RhAl (CsCl prototype), Σ3 (111)[1-10] symmetric tilt grain boundary, Ni on Rh site, most stable site, one solute atom per 0.61 nm² by r2SCAN -> minimum Ni-Al distance from the solute 2.45 Å, minimum Ni-Rh distance from the solute 2.92 Å, V_Voronoi of the Ni solute 13.9 Å³